Calculated properties

| compound | system | theory | result |
|---|---|---|---|
| perfect crystal of fcc Cu | T = 0 K, pulled ⊥ (113), fixed transverse lattice, no shear, minimal cell (no slip possible), σ > 0 in tension | RPBE | normal stress σ at a strain of 0% 0.0 GPa; normal stress σ at a strain of 3% 4.6 GPa; normal stress σ at a strain of 6% 8.2 GPa; normal stress σ at a strain of 9% 11.1 GPa; normal stress σ at a strain of 12% 13.3 GPa; normal stress σ at a strain of 15% 15.0 GPa |
| H_i at the Σ3(111)[1-10] STGB in bcc Mo | 30-site bicrystal, 4.5 Å wide at its narrowest, GBs every 14 Å, one H atom per 0.17 nm² of GB, strained along the GB normal at 0 K with lateral lattice constants fixed, ε = 0 at the pristine bicrystal length, positive = tensile | RPBE | normal stress σ at a strain of 0% -2.8 GPa; normal stress σ at a strain of 3% 6.8 GPa; normal stress σ at a strain of 6% 14.6 GPa; normal stress σ at a strain of 9% 20.5 GPa; normal stress σ at a strain of 12% 25.0 GPa; normal stress σ at a strain of 15% 28.5 GPa |
| interstitial P at the Σ9 (114)[1-10] symmetric tilt grain boundary in bcc W | one P atom per 0.21 nm² of boundary, pulled along its normal at 0 K with the lateral lattice held, 34-site bicrystal 4.5 Å across at its narrowest with boundaries 13 Å apart, strain counted from the clean bicrystal's length, tension positive | r²SCAN | normal stress σ at a strain of 0% -15.1 GPa; normal stress σ at a strain of 3% -1.1 GPa; normal stress σ at a strain of 6% 10.2 GPa; normal stress σ at a strain of 9% 18.7 GPa; normal stress σ at a strain of 12% 26.0 GPa; normal stress σ at a strain of 13.5% 28.7 GPa |